Computed values

Calculations on Al(CH3CH(CH2)CH3)2F adsorbed on Al-terminated D023-ZrAl3(110) with rev-vdW-DF2 (remark: some starts fell apart, so it may be short-lived) yield an Al-F bond length of the adsorbed species of 1.89 Å.